Computed values

With HSE, we obtain for Bi4Te3Se3 (R3m) a calculated E_g^dir of 0.63 eV and a calculated fundamental gap including spin–orbit effects of 0.16 eV.